First-principles data

Within r²SCAN, N substituting for S in CaPd3S4 in Pm-3n (1 in 16) is found to have a cell length a of 6.613 Å, a mean dopant-site bond length (CN = 3) of 2.073 Å and a relative change in mean atomic volume of -2.185 %.
A neutral W-on-Nb antisite (site 2 of 2) in Zr2Nb2WC5 in Cm (30-atom cell, from the pure elements) was studied in MACE-MPA-0 (machine-learned potential), where its formation energy E_f equals 1.01 eV.
Within HISS, a neutral N monovacancy (next to 1 Cu) in La3CuN3 (lanthanum copper nitride) in P4/mmm, No. 123 (28-atom cell) is found to have an electronic density of states near the Fermi level (within about 0.4 eV) of 0.234 states/eV per atom.
Within r²SCAN+SOC, a (110) slab of Ta-Rh-Al compound TaRh4Al5 in P4/mmm, No. 123 (4.2 Å film) is found to have a theoretical electronic band gap of 0.00 eV.
Within r²SCAN, a neutral O interstitial defect in ScBiSe (scandium bismuth selenide) in P4/nmm, No. 129 (24-atom cell) is found to have an electronic density of states near the Fermi level (within about 0.4 eV) of 0.385 states/eV per atom.
A neutral S vacancy (site 1 of 7) in Mo4S7Te in P3m1 (36-atom cell) was studied in HSE06+D3(BJ), where its theoretical widest gap in the density of states around EF equals 0.329 eV and its theoretical gap between the highest occupied and lowest unoccupied levels equals 0.329 eV.
Within optB88-vdW, NaFeO2 (sodium iron oxide) in Pc, No. 7 is found to have a maximum spin magnetic moment on a single atom of 3.580 μB. Experiment gives NaFeO2 (β, Pna21) an ordered moment of 4.2 μB (for Fe, 290 K).
Within r²SCAN, Cl substituting for O in Rb3IrO4 in I4/mmm (6.25% Cl) is found to have a total spin moment per cell of 7.079 μB and a maximum spin magnetic moment on a single atom of 0.796 μB.
A Bi dopant on a Ta site (next to 2 Mo, 2 Ta and 4 W) in Ta-W-Mo compound Ta3W3Mo2 in Amm2, No. 38 (1 in 12) was studied in SOGGA, where its electronic density of states near the Fermi level (within about 0.4 eV) equals 0.595 states/eV per atom.
Within r²SCAN+SOC, a (001) slab of Pb8Te (lead telluride) in I4/mmm, No. 139 (5.0 Å film) (remark: doubtful: it includes the strain energy of another functional's geometry) is found to have an E_surf of 0.16 J/m^2.
Within PET-OMat-S (machine-learned potential), LaAu4 in I4/mmm is found to have a C44 of 9.53 GPa, a VRH Poisson's ratio of 0.434, a polycrystalline longitudinal sound velocity of 2.850 km/s, a polycrystalline shear wave velocity of 0.976 km/s and a θD from elastic constants of 117.7 K.
Within MACE-MPA-0 (machine-learned potential), a (100) slab of Ta-Nb-Ni compound TaNbNi in Fddd, No. 70 (5.0 Å film) is found to have an E_surf of 2.13 J/m^2.
A (110) slab of Ni-Ga-Al compound Ni5Ga4Al in P4/mmm, No. 123 (4.1 Å film) was studied in HSEsol, where its electronic density of states near the Fermi level (within about 0.2 eV) equals 0.499 states/eV per atom.
Within DFT-LDA, Bi substituting for P in BeGePAs in I212121 (1 in 16) is found to have a theoretical widest gap in the density of states around EF of 0.586 eV and a theoretical gap between the highest occupied and lowest unoccupied levels of 0.586 eV.
Within HSE, a Si dopant on a Ge site (site 2 of 2) in BaCaRh2Ge2 (barium calcium rhodium germanide) in P4mm, No. 99 (1 in 8) is found to have an electronic density of states near the Fermi level (within about 0.4 eV) of 0.392 states/eV per atom.
Within GGA-PBEsol, YScIn2N4 (yttrium scandium indium nitride) in P21/m, No. 11 is found to have a θD from elastic constants of 553.9 K.
Within SevenNet-l3i5 (machine-learned potential), the Fe-Au-Zn compound FeAuZn in P4/nmm, No. 129 (remark: doubtful: it relaxed to a cell whose proportions differ from the given one's by over 8%) is found to have a lowest optical phonon frequency at Γ (imaginary shown as negative) of 45.44 1/cm.
A (0001) slab of Ba-Au-Bi compound BaAu3Bi3 in P63/m, No. 176 (7.2 Å film) was studied in HSE, where its theoretical lowest direct band-gap energy E_dir equals 0.820 eV.
Within r²SCAN+SOC, neutral Zn on the Cd site in MgCd2ZnSe4 (magnesium cadmium zinc selenide) in P-42m, No. 111 (32-atom cell, from the pure elements) (remark: doubtful: it includes the strain energy of another functional's geometry) is found to have a formation energy E_f of -0.06 eV.
Within GGA-PBEsol, a Bi dopant on a Sn site in Hf-Mn-Sn compound Hf6MnSn2 in P-62m, No. 189 (1 in 6) is found to have an electronic density of states near the Fermi level (within about 0.4 eV) of 0.888 states/eV per atom.
The (100) surface of Ag2CdGeS4 in I-42m (11.2 Å film) was studied in r²SCAN, where its conduction band minimum below the vacuum level equals 5.05 eV.
A (11-20) slab of Cr2SbTe6 in P-31m, No. 162 (3.5 Å film) was studied in LDA+SOC (remark: not the ground state), where its WF equals 4.81 eV.
A (11-20) slab of MgCd2HgTe4 (magnesium cadmium mercury telluride) in P3m1, No. 156 (11.5 Å film) was studied in HSE, where its E_surf equals 0.20 J/m^2.
Within HSE, a (11-20) slab of HgCd3S2Te2 in P3m1, No. 156 (6.5 Å film) is found to have a theoretical electronic band gap of 2.32 eV.
A neutral Bi monovacancy (site 2 of 4) in Bi4Sb2Se3Te6 in P3m1, No. 156 (45-atom cell, from the pure elements) was studied in DFT-LDA (remark: doubtful: it includes the strain energy of another functional's geometry), where its formation energy E_f equals 3.05 eV.
A (100)-oriented slab of V-Co-Ga compound VCo4Ga3 (about 8 Å thick ({110} on the underlying cubic axes), with Ir for the outermost Co) was studied in r²SCAN, where its WF equals 4.75 eV.
Within r²SCAN+D3(BJ), a (001) slab of Ir2O2F3 in C2/c, No. 15 (10.8 Å film) is found to have an E_surf of 1.80 J/m^2.
Within RS-DDH, InBi2S4Cl in C2/m, No. 12 is found to have a theoretical widest gap in the density of states around EF of 2.435 eV and a theoretical gap between the highest occupied and lowest unoccupied levels of 2.435 eV.
Within r²SCAN, Ca substituting for Au in Nb3Au in Pm-3n (1 in 8) is found to have a cell length a of 5.245 Å, a mean dopant-site bond length (CN = 12) of 3.015 Å and a relative change in mean atomic volume of 1.619 %.
Within r²SCAN, a neutral Ba monovacancy in Ba2Se3 (barium selenide) in Cmc21, No. 36 (30-atom cell, Se-rich) is found to have a formation energy E_f of 0.30 eV.
Within r²SCAN, neutral Ag on the Ca site (20-fold site) in Ca-Ag-Zn compound Ca3Ag7Zn2 in C2/m, No. 12 (36-atom cell) is found to have an electronic density of states near the Fermi level (within about 0.4 eV) of 0.433 states/eV per atom.
A (010)-oriented slab of Hf-Co-Zn compound Hf2Co2Zn (about 10 Å thick (on the ordered crystal's own axes)) was studied in HSE, where its WF equals 3.84 eV.